SevenNet-0 (machine-learned potential) run on MnZnSb₂O₇ (No. 5) (remark: doubtful: the cell is unstable against strain in DFT) finished: B_0 = 68 GPa
PBE+D3(BJ) run on In₃Ga₃S₂Se₄ (No. 8) finished: length of lattice vector a = 16.31 angstrom, cell parameter along the b axis = 3.839 angstrom, lattice parameter c = 11.96 angstrom, density = 5.018 g/cm³, average nearest-neighbor distance = 2.507 angstrom, conventional unit-cell parameter β = 124.4 degrees